Simulation summary

DFT-LDA predicts that BaMg2Cu2 intermetallic (I4/mmm) (ε = +1.5% along [001], all other strain components zero) has a mean density of states in a window of roughly ±0.2 eV centred on EF of 0.559 states/eV per atom, a strain energy per atom of 0.916 meV/atom and a uniaxial tensile stress (negative in compression) of 0.960 GPa.
optB88-vdW predicts that C15 NaPt2 (remark: doubtful) has a mean density of states in a window of roughly ±0.2 eV centred on EF of 0.423 states/eV per atom.
OFR2 predicts that MgAgInGa (Cm) has a mean density of states in a window of roughly ±0.2 eV centred on EF of 0.265 states/eV per atom and an average Fermi velocity of 10.03 10⁵ m/s.
SCAN predicts that NbMo3CN (Imm2) has a mean density of states in a window of roughly ±0.2 eV centred on EF of 0.384 states/eV per atom.
hybrid DFT (HSE06) gives Ca2Au3Ga intermetallic (Pmm2) (at the lattice parameters of Ba2Au3Ga) (remark: doubtful) a mean density of states in a window of roughly ±0.2 eV centred on EF of 0.448 states/eV per atom.
hybrid DFT (HSE06) predicts that PbSiGe2 (C2/m) ([010] axis strained uniaxially by +1%) has a mean density of states in a window of roughly ±0.2 eV centred on EF of 0.021 states/eV per atom, a strain energy per atom of 0.776 meV/atom and a uniaxial tensile stress (negative in compression) of 1.015 GPa.
DFT (r2SCAN) predicts that AlB2-type ZrB2 (ε = -2.4% along [1-100], all other strain components zero) has a mean density of states in a window of roughly ±0.2 eV centred on EF of 0.092 states/eV per atom, a strain energy per atom of 11.27 meV/atom and a uniaxial tensile stress (negative in compression) of -15.05 GPa.
hybrid DFT (HSE06) gives Mo3Co3Al2 intermetallic (R32) (P = 8 GPa) a mean density of states in a window of roughly ±0.2 eV centred on EF of 0.607 states/eV per atom.